## MnCs₂Se₂ in Ibam
PBEsol results
remark: not the ground state
computed largest eigenvalue gap in the neighborhood of the Fermi level: 1.024 eV
computed electronic gap between occupied and empty levels: 1.024 eV

## Al₃Ga₂InSb₆ in Pm, neutral Ga_Al defect (site 3 of 3), cell size N_atoms = 48
HSE06 results
computed largest eigenvalue gap in the neighborhood of the Fermi level: 1.183 eV
computed electronic gap between occupied and empty levels: 1.183 eV